HfNbZn₂ in P4/mmm, tetragonal, substitutional titanium on the hafnium site (Ti_{Hf}), 1 in 8 | r²SCAN | length of lattice vector a: 4.124 Å | c-axis length: 3.900 Å | average nearest-neighbor distance at the 12-coordinate dopant site: 2.827 Å | per-atom volume change ΔV/V0: -0.930 %
CuSiO3 in Pmma, P substituting for O (2-fold site), 1 in 18 | r²SCAN+D3(BJ) (remark: not the ground state) | length of lattice vector a: 8.450 Å | cell length b: 2.885 Å | c-axis length: 4.885 Å | average nearest-neighbor distance at the 2-coordinate dopant site: 2.172 Å | per-atom volume change ΔV/V0: 5.913 %
Hf₃SnS₈ in P2/m, monoclinic, substitutional niobium on the hafnium site (Nb_{Hf}) (site 1 of 2), 1 in 6 | rVV10 | length of lattice vector a: 5.825 Å | cell length b: 3.655 Å | c-axis length: 12.90 Å | average nearest-neighbor distance at the 6-coordinate dopant site: 2.521 Å | per-atom volume change ΔV/V0: -0.950 %
Ag2TeS2Se in Cc | r²SCAN | length of lattice vector a: 6.966 Å | cell length b: 11.78 Å | c-axis length: 8.023 Å
Ge₁₃Si₃ in Cm, monoclinic, substitutional manganese on the silicon site (Mn_{Si}) (site 2 of 3), 1 in 12 | GGA-PBEsol | length of lattice vector a: 6.900 Å | cell length b: 3.983 Å | c-axis length: 25.98 Å | average nearest-neighbor distance at the 4-coordinate dopant site: 2.398 Å | per-atom volume change ΔV/V0: 0.100 %
K2TiO3 in Cmcm, Sr substituting for K, 1 in 12 | HSE | length of lattice vector a: 10.04 Å | cell length b: 6.930 Å | c-axis length: 5.479 Å | average nearest-neighbor distance at the 5-coordinate dopant site: 2.533 Å | per-atom volume change ΔV/V0: -0.603 %
LaPtGa₂Ge in Fmm2, orthorhombic | r²SCAN (remark: doubtful: the k-mesh, or the interpolation on it, may be too coarse) | length of lattice vector a: 6.202 Å | cell length b: 6.165 Å
Ca₃AsClBr₂ in P4/mmm, tetragonal, substitutional antimony on the arsenic site (Sb_{As}), 1 in 4 | r²SCAN | length of lattice vector a: 5.876 Å | c-axis length: 5.983 Å | average nearest-neighbor distance at the 6-coordinate dopant site: 3.041 Å | per-atom volume change ΔV/V0: 2.412 %
Ga₄Al₄AsSb₇ in Cm, monoclinic, substitutional cadmium on the gallium site (Cd_{Ga}) (site 2 of 4), 25% Cd | r²SCAN | length of lattice vector a: 14.41 Å | cell length b: 4.312 Å | c-axis length: 15.10 Å | average nearest-neighbor distance at the 4-coordinate dopant site: 2.780 Å | per-atom volume change ΔV/V0: 2.047 %
Ir₅Co₉ in P3m1, trigonal, substitutional nickel on the iridium site (Ni_{Ir}) (site 5 of 5), 6.67% Ni | GGA-PBEsol | length of lattice vector a: 2.602 Å | c-axis length: 28.41 Å | average nearest-neighbor distance at the 12-coordinate dopant site: 2.567 Å | per-atom volume change ΔV/V0: -0.843 %
D019 Fe₃Ga, substitutional magnesium on the iron site (Mg_{Fe}), 1 in 18 | r²SCAN | length of lattice vector a: 5.196 Å | c-axis length: 4.248 Å | average nearest-neighbor distance at the 12-coordinate dopant site: 2.653 Å | per-atom volume change ΔV/V0: 2.537 %
YbCuSb in Cmc21, Sn substituting for Sb, 1 in 8 | GGA-PBEsol | length of lattice vector a: 4.454 Å | cell length b: 7.714 Å | c-axis length: 7.244 Å | average nearest-neighbor distance at the 3-coordinate dopant site: 2.614 Å | per-atom volume change ΔV/V0: 0.230 %